Computed values

Calculations on RuCoSi4 [P4/mmm] with GGA-PBEsol yield a density of states within about 0.2 eV of the Fermi level of 0.411 states/eV per atom.

Calculations on orthorhombic CrCS [Pmn21, no. 31] (+0.8% (001) biaxial strain) with MACE-MPA-0 (machine-learned potential) (remark: doubtful: it relaxed to a cell whose proportions differ from the given one's by over 8%) yield a volume of 12.2 Å³/atom.